DFT results

1. BaSr₃Bi₂O (No. 107), at 600 K: r²SCAN+rVV10 median speed (heat carriers along the best direction) 1.5 km/s, median lifetime (heat carriers along the best direction) 5.6 ps
2. Rb₂In₂B₂P₄O₁₆(OH)₂ (No. 2): r2SCAN meta-GGA electronic permittivity 2.59, ionic permittivity 3.41, refractive index 1.61, birefringence 0.016, reflectance below the gap 0.055, electronic polarisability 30.9 Å³ per formula unit
3. K3BiTe3 (P213): r²SCAN+rVV10 highest phonon frequency 155 cm-1, highest longitudinal phonon frequency at gamma 155 cm-1, mean phonon frequency 90 cm-1, Debye temperature of the mean phonon frequency 172 K, widest phonon gap 14 cm-1, zero point energy 16.7 meV/atom
4. SrZnMn(PO₄)₂ (No. 2), at 300 K: r²SCAN+U frequency below which heat is carried (50%) 51 cm-1, frequency below which heat is carried (90%) 136 cm-1
5. La₃WO₆(BO₃) (No. 173), at 300 K: r2SCAN meta-GGA cubic forces at classical thermal displacements percent of harmonic 14, four phonon percent of heat carrying phonons scattering 16, tunnelling percent of conductivity 37
6. Tl₃VSe₄ (No. 217), electrons in the conduction band: r²SCAN + SOC Seebeck coefficient at 900 K (doping 1e+18 per cm³) -822 μV/K, Seebeck coefficient at 900 K (doping 1e+19 per cm³) -626 μV/K, Seebeck coefficient at 900 K (doping 1e+20 per cm³) -428 μV/K, Seebeck coefficient at 900 K (doping 1e+21 per cm³) -230 μV/K
7. LaMg₂AuSn (No. 107): r2SCAN meta-GGA resistivity rise at 300 K 0.35 % per K, resistivity at 77 K 5.9 μΩ cm, resistivity of 8nm wire along best of three axes at 300 K 36 μΩ cm, current weighted mean free path at 300 K 8.3 nm, Drude lifetime at 300 K 14 fs, electronic thermal conductivity by Wiedemann Franz at 300 K 25 W/(m K)
8. CuPSe (No. 62), electrons in the conduction band: r²SCAN + SOC (remark: The undoped crystal's own electrons and holes change the coefficient by 10 μV/K or more up to 10²¹ per cm³ at 300 K, up to 10²¹ at 600 K and up to 10²¹ at 900 K, and the second set's often at heavier doping and lower temperature too. Those values hang on the overlap, and on giving electrons and holes the same relaxation time. r2SCAN can close a real gap) Seebeck coefficient at 300 K (doping 1e+18 per cm³) -20 μV/K, Seebeck coefficient at 300 K (doping 1e+19 per cm³) -20 μV/K, Seebeck coefficient at 300 K (doping 1e+20 per cm³) -22 μV/K, Seebeck coefficient at 300 K (doping 1e+21 per cm³) -23 μV/K
9. ordered ZnGe₀.₅Si₀.₅N₂ (No. 121), at 300 K: r2SCAN meta-GGA cubic forces at classical thermal displacements percent of harmonic 13, four phonon percent of heat carrying phonons scattering 3, tunnelling percent of conductivity 0.00
10. Zr3Al4C6 (R-3m), at 600 K: r2SCAN meta-GGA cubic forces at classical thermal displacements percent of harmonic 17, four phonon percent of heat carrying phonons scattering 7, tunnelling percent of conductivity 4
11. Ag₃CuS₂ (No. 88): r2SCAN meta-GGA highest phonon frequency 381 cm-1, highest longitudinal phonon frequency at gamma 380 cm-1, mean phonon frequency 135 cm-1, Debye temperature of the mean phonon frequency 260 K, widest phonon gap 59 cm-1, zero point energy 25.2 meV/atom
12. BaIn (Cmcm): r2SCAN meta-GGA plasma energy (a) 1.9 eV, plasma energy (b) 1.9 eV, plasma energy (c) 2.1 eV